RhSi (space group Pnma), dissolved In, rich limits set by the pure elements or spontaneous vacancies, ignoring other compounds
functional: r2SCAN
remark: this method missed its lab check
equilibrium activation energy of diffusion by Si vacancies, from its most stable site (Rh-rich): 2.28 eV
equilibrium activation energy of diffusion by Si vacancies, from its most stable site (Si-rich): 4.54 eV